First-principles data

PBEsol ΔSCF on HSE06 geometries gives an O atom (bonded to 1 Si at 1.64 Å and 2 Hf at 2.15 to 2.28 Å; 2.3 Å from the defect's centre; 1.2 Å into the amorphous HfO2 from the interface) at an O vacancy (charge +1; spin moment 1 μB; 2.7 Å into the amorphous HfO2 from the interface) in a stack of HfO<sub>2</sub> on SiO<sub>2</sub> (both amorphous) (remark: atoms' shifts narrowly missed their lab check; one small model of the interface; the mean of any spin-split line; includes a wider rearrangement of the stack) an E<sub>B</sub>(O 1s, with defect) − E<sub>B</sub>(O 1s, same atom without defect) of 0.70 eV.
r2SCAN-D4//rev-vdW-DF2 gives solid MgNb2(C2H6O)2(OEt)12 (C2H6O has SMILES CCO) (molecular crystal, space group P-1, 1 formula unit per primitive cell, an ordered model of a disordered crystal) (remark: the same calculation in rev-vdW-DF2 missed its lab check on differences between like compounds) an energy of sublimation in the static-lattice approximation of 147.9 kJ mol⁻¹, a latent heat of sublimation at 298 K, estimated by subtracting 2RT from the static energy of 142.9 kJ mol⁻¹ and a D4 term of the sublimation energy excluding zero-point and thermal effects of 120.9 kJ mol⁻¹.